DFT-r2SCAN gives Y2CuAgGa2 (P3m1) a zz component of the Cu electric-field-gradient tensor in its principal axis system of 6.80 ×10²¹ V/m², a (V_xx − V_yy)/V_zz at the Cu site of 0.00, a Cu quadrupolar coupling magnitude of 36.1 MHz, a frequency of the uppermost Cu NQR line of 18.1 MHz, a zz component of the Ag electric-field-gradient tensor in its principal axis system of 16.6 ×10²¹ V/m² and a (V_xx − V_yy)/V_zz at the Ag site of 0.00. DFT-r2SCAN gives tetragonal Ir1 Nb4 Ru4 (I4/mmm, #139) a zz component of the Nb electric-field-gradient tensor in its principal axis system of 3.14 ×10²¹ V/m², a (V_xx − V_yy)/V_zz at the Nb site of 0.39, a Nb quadrupolar coupling magnitude of 24.3 MHz, a frequency of the uppermost Nb NQR line of 4.00 MHz, a zz component of the Ru electric-field-gradient tensor in its principal axis system of -3.10 ×10²¹ V/m² and a (V_xx − V_yy)/V_zz at the Ru site of 0.75.